Simulation summary

hydroxylated anatase TiO₂(001) with 4.7 terminal OH/nm², etch step *Ti + *OH + HF(g) + NH3(g) → *Ti-F + H2O(g) + NH3(g) (HF turning OH into H2O, with NH3 as the proton's relay), 1.28 nm² surface cell / ωB97M-V//r²SCAN+rVV10 (remark: not checked against measurements; a barrierless path may exist; a higher saddle may lie on the way; the saddle covers only a later part of the step) / activation energy from the initial state 0.16 eV / transition-state energy relative to the separated reactants -1.49 eV / overall barrier height with desorption, max(Ej − Ei) for state j after state i 1.23 eV